DFT results

According to HSE, Co2Sb2TeS (P21) (remark: doubtful: it includes the strain energy of another functional's geometry) has a CoSbS–CoSbTe mixing energy (P21/c endmembers as reference) of 64.06 meV/atom.